Calculated properties

r²SCAN+rVV10 gives NH₃ on fluorinated α-Al₂O₃(1-102) (8.2 terminal and 8.2 bridging F per nm²) (intact molecule, surface coverage 0.82 nm^-2) (remark: the surface is metastable, as it has a lower form; a bond of the surface opens) an adsorbate net charge from Bader analysis of 0.08 e and an adsorption-induced change in vacuum level, ΔE_vac of -1.59 eV.
rev-vdW-DF2 predicts that CHCHCHCHCHCHO adsorbed on the Rh (111) facet has a q_ads (Bader) of -0.69 e, a ΔΦ_ads at an area of 1.01 nm² per adsorbate of -0.92 eV and a highest harmonic wavenumber of the adsorbate of 3054 cm⁻¹.
rev-vdW-DF2 gives SiOC(CH₃)(CHC(CH₃)(O)) adsorbed on the Ru (0001) facet (remark: some starts fell apart, so it may be short-lived) a q_ads (Bader) of -0.16 e, a ΔΦ_ads at an area of 1.02 nm² per adsorbate of -0.64 eV and a highest harmonic wavenumber of the adsorbate of 3018 cm⁻¹.
rev-vdW-DF2 predicts that Cu(acac)2 adsorbed on Al-terminated θ-CuAl2(001) precovered with 21.9 Cu per nm² (1.83 nm² cell, acac: acetylacetonate) (remark: the surface itself rearranges; the layer rearranges into a lower form than its reference; an adsorbed state may be short-lived; it may split as it lands; the layer is metastable) has a q_ads (Bader) of -0.85 e, an adsorption-induced work function shift Δφ of -0.56 eV and a highest harmonic wavenumber of the adsorbate of 3062 cm⁻¹.